Calculated properties

Compound	Symmetry	System	Method	Remark	Maximum spin magnetic moment on a single atom [μ_B]	experimental value
RuLaSr2O6	R-3	point defect Hf_La, on 1 of 4 sublattice sites	PBE	not the ground state	1.939	-
BiMnSbTe4	R3m	freestanding sheet, 2-layer slab	LDA	-	4.564	-
Fe3O4	I41/amd	-	PBE	not the ground state	3.876	Fe3O4 (Fd-3m): ordered moment = 4 μB (powder, for Fe, 298 K, A (tetrahedral) site, room temperature uncertain)
SnFeCu2S4	Fmm2	-	PBE	-	2.923	-